Calculated properties

cubic NbPt₃ [Pm-3m], uniaxial strain ∥ [001]: -1.5%
functional: DFT (LDA)
DOS near EF (about ±0.2 eV): 1.359 states/eV per atom
average Fermi velocity: 2.513 10⁵ m/s

hexagonal Ta₄SnC₂As [P-6m2], under biaxial strain of +2.4% in the (0001) plane, other dimensions fixed
functional: HSE12s
DOS near EF (about ±0.2 eV): 0.293 states/eV per atom
strain energy: 23.70 meV per atom
⟨σ∥⟩ (tension positive): 10.31 GPa

tetragonal TiAg [P4/mmm]
functional: DFT-PBEsol
DOS near EF (about ±0.2 eV): 1.199 states/eV per atom
average Fermi velocity: 3.931 10⁵ m/s
G_Hill: 40.17 GPa
Hill-averaged Young's modulus: 109.1 GPa
elastic tensor component C11: 158.1 GPa
elastic tensor component C12: 113.4 GPa

ε-Ti₂N, +2.4% (110) biaxial strain
functional: DFT-PBEsol
DOS near EF (about ±0.2 eV): 0.507 states/eV per atom
strain energy: 19.92 meV per atom
⟨σ∥⟩ (tension positive): 10.70 GPa

monoclinic La₂Sc₄As₂S [Cm], -1.6% (001) biaxial strain
functional: DFT-PBEsol
DOS near EF (about ±0.2 eV): 0.933 states/eV per atom
strain energy: 4.162 meV per atom
⟨σ∥⟩ (tension positive): -1.829 GPa

Mn2CuCd [F-43m], on the lattice of Mn2CuIn
functional: DFT-r2SCAN
DOS near EF (about ±0.2 eV): 0.577 states/eV per atom
average Fermi velocity: 4.824 10⁵ m/s
spin polarisation near the Fermi level: 3.78 %
maximum site-projected spin moment: 3.921 μB

tetragonal WCo₃CuAl₃ [P4mm]
functional: DFT-HSE06
DOS near EF (about ±0.2 eV): 0.343 states/eV per atom
spin polarisation near the Fermi level: 16.77 %
maximum site-projected spin moment: 2.224 μB

tetragonal Ir₅Au [P4/mmm]
functional: sX-LDA
DOS near EF (about ±0.2 eV): 0.802 states/eV per atom